Simulation summary

formula  space group  system  method  remark  result
alpha-quartz SiO₂  P3₂21  Ir atom occupying a Si lattice site (IrSi), μ_tot(q = -2) = 1 μB, μ_tot(q = -3) = 2 μB, q = -2 in a metastable atomic configuration  HISS  the spin is unsure; an unsure charge correction  mass-weighted structural difference ΔQ = (Σ mi ΔR_i²)^½ between charge states -2 and -3 4.39 amu^½ Å; ΔR_max between charge states -2 and -3 0.36 angstrom
diamond cubic Si  -  C–vacancy pair (CSi–VSi), overall spin moment 1 μB when the defect charge is -1, 0 μB when it is -2  DFT-r2SCAN  the spin is unsure; one charge would lose its carrier to a band  mass-weighted structural difference ΔQ = (Σ mi ΔR_i²)^½ between charge states -1 and -2 4.00 amu^½ Å; ΔR_max between charge states -1 and -2 0.40 angstrom
zinc-blende SiGe  F-43m  vacancy of Si, an ordered alloy, net spin 3 μB at charge -1 and 2 μB at charge -2  DFT-r2SCAN  the spin is unsure  mass-weighted structural difference ΔQ = (Σ mi ΔR_i²)^½ between charge states -1 and -2 2.68 amu^½ Å; ΔR_max between charge states -1 and -2 0.13 angstrom
InGaZnO₄  P2/m  Ga self-interstitial (Gaᵢ), ordered cation arrangement, net magnetization 0 μB (q = +3), 1 μB (q = +2), local-minimum rather than ground-state structure for q = +3  DD-r2SCAN  the same atoms are lower as another defect; one charge is never the lowest (negative U)  mass-weighted structural difference ΔQ = (Σ mi ΔR_i²)^½ between charge states +3 and +2 2.59 amu^½ Å; ΔR_max between charge states +3 and +2 0.21 angstrom
4H-SiC  -  Nb atom occupying a Si lattice site (NbSi), at a cubic (k) Si lattice site, total spin moment 1 μB in the 0 charge state and 2 μB in the -1 charge state  DFT-r2SCAN  -  mass-weighted structural difference ΔQ = (Σ mi ΔR_i²)^½ between charge states 0 and -1 1.35 amu^½ Å; ΔR_max between charge states 0 and -1 0.12 angstrom
monoclinic HfO2  P21/c  N on O's site, on the O site with 4 Hf neighbours at a mean 2.20 Å, net spin 1 μB at charge 0 and 0 μB at charge -1, in a metastable form at charge 0  DFT-r2SCAN  one charge is never the lowest (negative U)  mass-weighted structural difference ΔQ = (Σ mi ΔR_i²)^½ between charge states 0 and -1 2.87 amu^½ Å; ΔR_max between charge states 0 and -1 0.15 angstrom
HfZrO₄  Pc  Zr-site vacancy (VZr), μ_tot(q = -2) = 0 μB, μ_tot(q = -3) = 1 μB, q = -3 in a metastable atomic configuration  HISS  one charge is never the lowest (negative U)  mass-weighted structural difference ΔQ = (Σ mi ΔR_i²)^½ between charge states -2 and -3 5.56 amu^½ Å; ΔR_max between charge states -2 and -3 1.07 angstrom
zinc-blende GaAs  -  Cr atom occupying a Ga lattice site (CrGa), overall spin moment 2 μB when the defect charge is +1, 3 μB when it is 0  DFT-r2SCAN  may be a broken-symmetry spin state  mass-weighted structural difference ΔQ = (Σ mi ΔR_i²)^½ between charge states +1 and 0 2.46 amu^½ Å; ΔR_max between charge states +1 and 0 0.13 angstrom